Simulation summary

Task: estimate the DFT-r2SCAN result for a neutral H vacancy defect (Vac$_{\mathrm{H}}$) in sodium magnesium hydride (#62) (site 4c at -0.02 0.25 0.08, H-rich).
Answer: unrelaxed formation energy E$_f$ 1.40 eV and total magnetic moment change ΔM 1 μB

Task: estimate the DFT-r2SCAN result for a neutral Zr vacancy defect (Vac$_{\mathrm{Zr}}$) in CoSi$_2$Zr$_2$ (#12) (site 4i at 0.0 0 0.17, Zr-rich).
Answer: unrelaxed formation energy E$_f$ 4.28 eV and total magnetic moment change ΔM 0.3 μB

Task: estimate the DFT-r2SCAN result for a neutral S vacancy defect (Vac$_{\mathrm{S}}$) in strontium sulfide (#221) (S-rich).
Answer: unrelaxed formation energy E$_f$ 5.07 eV

Q: What does DFT-r2SCAN give for a neutral As vacancy in CaZn2As2 (P-3m1) (As-rich)?
A: The unrelaxed formation energy E$_f$ is 3.71 eV and the total magnetic moment change ΔM is 1 μB.

Task: estimate the DFT-r2SCAN result for a neutral Au vacancy defect (Vac$_{\mathrm{Au}}$) in AuGeLa (#186) (Au-rich).
Answer: unrelaxed formation energy E$_f$ 1.63 eV

Task: estimate the DFT-r2SCAN result for a neutral O vacancy defect (Vac$_{\mathrm{O}}$) in Gd$_2$O$_5$Re (#85) (site 2a at 0.25 0.75 0, O-rich).
Answer: unrelaxed formation energy E$_f$ 6.12 eV and total magnetic moment change ΔM 0.0 μB

Task: estimate the DFT-r2SCAN result for a neutral C vacancy defect (Vac$_{\mathrm{C}}$) in C$_2$CrSc (#194) (C-rich).
Answer: unrelaxed formation energy E$_f$ 1.36 eV and total magnetic moment change ΔM 1.2 μB

Task: estimate the DFT-r2SCAN result for a neutral Fe vacancy defect (Vac$_{\mathrm{Fe}}$) in Heusler Co$_2$FeGa (Fe-rich) (remark: ends as Co on Fe's site beside a vacancy of Co).
Answer: unrelaxed formation energy E$_f$ 3.16 eV and total magnetic moment change ΔM 0.0 μB

Q: What does DFT-r2SCAN give for a neutral O vacancy defect (Vac$_{\mathrm{O}}$) in CaFe2O4-type strontium yttrium oxide (site 4c at 0.37 0.25 0.52, O-rich)?
A: The unrelaxed formation energy E$_f$ is 7.17 eV and the total magnetic moment change ΔM is 0.0 μB.

Q: What does DFT-r2SCAN give for a neutral P vacancy in alpha-P3N5 (C2/c) (site 8f at 0.13 0.2 0.06, P-rich)?
A: The unrelaxed formation energy E$_f$ is 12.82 eV and the total magnetic moment change ΔM is 1 μB.

Task: estimate the r2SCAN+rVV10 result for a neutral Zn vacancy defect (Vac$_{\mathrm{Zn}}$) in CdSe$_2$Zn (#160) (Zn-rich).
Answer: unrelaxed formation energy E$_f$ 3.81 eV and total magnetic moment change ΔM 0.0 μB

Q: What does r2SCAN+rVV10 give for a neutral Te vacancy defect (Vac$_{\mathrm{Te}}$) in AsCa$_4$NTe (#63) (Te-rich)?
A: The unrelaxed formation energy E$_f$ is 4.68 eV and the total magnetic moment change ΔM is 0.0 μB.

Q: What does r2SCAN+rVV10 give for a neutral Te vacancy in Zr5Te6 (P-3m1) (site 6i at 0.11 0.89 0.29, Te-rich)?
A: The unrelaxed formation energy E$_f$ is 4.09 eV and the total magnetic moment change ΔM is 0.0 μB.

Task: estimate the r2SCAN+rVV10 result for a neutral Al vacancy defect (Vac$_{\mathrm{Al}}$) in AlBaInTe$_4$ (#125) (Al-rich).
Answer: unrelaxed formation energy E$_f$ 4.10 eV and total magnetic moment change ΔM 1 μB

Q: What does DFT-r2SCAN give for a neutral Zr vacancy in Zr3O (R32) (site 9d at 0.34 0 0, Zr-rich)?
A: The unrelaxed formation energy E$_f$ is 3.25 eV and the total magnetic moment change ΔM is 0.0 μB.

Q: What does DFT-r2SCAN give for a neutral Co vacancy in Mo6Co6C (Fd-3m) (site 32e at 0.21 0.21 0.21, Co-rich)?
A: The unrelaxed formation energy E$_f$ is 1.84 eV and the total magnetic moment change ΔM is -1.8 μB.

Task: estimate the DFT-r2SCAN result for a neutral Fe vacancy defect (Vac$_{\mathrm{Fe}}$) in alpha-iron disilicide (Fe-rich).
Answer: unrelaxed formation energy E$_f$ 1.07 eV

Q: What does DFT-r2SCAN give for a neutral Y vacancy in Y4MnOSe6 (P63mc) (site 2b at 1/3 2/3 0, Y-rich)?
A: The unrelaxed formation energy E$_f$ is 8.29 eV.

Q: What does DFT-r2SCAN give for a neutral Au vacancy defect (Vac$_{\mathrm{Au}}$) in AuGa$_2$ (#225) (Au-rich)?
A: The unrelaxed formation energy E$_f$ is 2.04 eV.

Q: What does DFT-r2SCAN give for a neutral O vacancy defect (Vac$_{\mathrm{O}}$) in L-LiO$_8$Ta$_3$ (site 4e at 0.15 0.07 0.45, O-rich)?
A: The unrelaxed formation energy E$_f$ is 6.42 eV and the total magnetic moment change ΔM is 0.0 μB.

Q: What does DFT-r2SCAN give for a neutral Zn vacancy defect (Vac$_{\mathrm{Zn}}$) in Ge$_3$Pr$_2$Zn$_6$ (#189) (site 3g at 0.71 0 0.5, Zn-rich)?
A: The unrelaxed formation energy E$_f$ is 0.63 eV.

Task: estimate the r2SCAN+rVV10 result for a neutral Cl vacancy in C18H18ClFeN (P-1) (Cl-rich).
Answer: unrelaxed formation energy E$_f$ 3.18 eV and total magnetic moment change ΔM 1 μB

Q: What does DFT-r2SCAN give for a neutral Ge vacancy in YPd2Ge2 (I4/mmm) (Ge-rich)?
A: The unrelaxed formation energy E$_f$ is 2.13 eV and the total magnetic moment change ΔM is 0.0 μB.

Q: What does DFT-r2SCAN give for a neutral O vacancy in Ba20Ga5Ir7O44 (Pm) (site 1a at 0.01 0 0.58, O-rich)?
A: The unrelaxed formation energy E$_f$ is 4.30 eV.

Task: estimate the DFT-r2SCAN result for a neutral O vacancy defect (Vac$_{\mathrm{O}}$) in Ca$_4$O$_6$Ru (#167) (O-rich).
Answer: unrelaxed formation energy E$_f$ 5.50 eV and total magnetic moment change ΔM 0.0 μB

Task: estimate the r2SCAN+rVV10 result for a neutral B vacancy in Rb3BAs2 (C2/c) (B-rich).
Answer: unrelaxed formation energy E$_f$ 2.44 eV and total magnetic moment change ΔM 1 μB

Q: What does r2SCAN+rVV10 give for a neutral W vacancy defect (Vac$_{\mathrm{W}}$) in Td-tungsten ditelluride (site 2a at 0 0.59 0.49, W-rich)?
A: The unrelaxed formation energy E$_f$ is 2.65 eV and the total magnetic moment change ΔM is 0.0 μB.

Q: What does DFT-r2SCAN give for a neutral In vacancy in YPd2In (Fm-3m) (In-rich) (remark: ends as Pd on In's site beside a vacancy of Pd)?
A: The unrelaxed formation energy E$_f$ is 2.84 eV and the total magnetic moment change ΔM is 0.0 μB.

Q: What does DFT-r2SCAN give for a neutral Sr vacancy defect (Vac$_{\mathrm{Sr}}$) in SrZn$_{13}$ (#226) (Sr-rich)?
A: The unrelaxed formation energy E$_f$ is 3.28 eV.

Task: estimate the DFT-r2SCAN result for a neutral O vacancy defect (Vac$_{\mathrm{O}}$) in La$_{10}$O$_3$Si$_8$ (#191) (O-rich).
Answer: unrelaxed formation energy E$_f$ 6.38 eV

Task: estimate the DFT-r2SCAN result for a neutral vanadium vacancy defect (Va$_{\mathrm{V}}$) in CsCl-type RuV (V-rich).
Answer: unrelaxed formation energy E$_f$ 1.69 eV and total magnetic moment change ΔM -3.9 μB

Task: estimate the r2SCAN+rVV10 result for a neutral Te vacancy in AgZn2AlTe4 (I-42m) (Te-rich).
Answer: unrelaxed formation energy E$_f$ 4.22 eV and total magnetic moment change ΔM 0.0 μB